tetragonal Nb8N in P42/mnm, no. 136 was studied in DFT-r2SCAN, where its calculated energy gap equals 0.00 eV. Within DFT-r2SCAN, tetragonal ordered IrGa0.2Al0.8 in P4/mmm, no. 123 is found to have a calculated energy gap of 0.00 eV. monoclinic RaC2O4·H2O in C2/m, no. 12 was studied in DFT-HSE06, where its calculated energy gap equals 4.92 eV. monoclinic V8Cr2Co in C2/m, no. 12 was studied in DFT-r2SCAN, where its calculated energy gap equals 0.00 eV. C22H30MgN4O12 in P-1 was studied in DFT-HSE06, where its calculated energy gap equals 4.57 eV. monoclinic Sr3Al2Si4 in C2/m, no. 12 was studied in DFT-r2SCAN, where its calculated energy gap equals 0.00 eV. NbFeAs in Pnma was studied in DFT-HSE06, where its calculated energy gap equals 0.00 eV. Within r2SCAN+U+rVV10, trigonal RbInVBr6 in P-31c, no. 163 is found to have a calculated energy gap of 1.93 eV. Within DFT-HSE06, monoclinic CuAl2Te3I in Cm, no. 8 is found to have a calculated energy gap of 2.04 eV. monoclinic Sr4RhTi3O12 in C2/m, no. 12 was studied in DFT-HSE06, where its calculated energy gap equals 0.71 eV. Bi2VSe4 in C2/m was studied in DFT-HSE06, where its calculated energy gap equals 1.30 eV. triclinic KSbSeS in P-1, no. 2 was studied in DFT-HSE06, where its calculated energy gap equals 1.92 eV.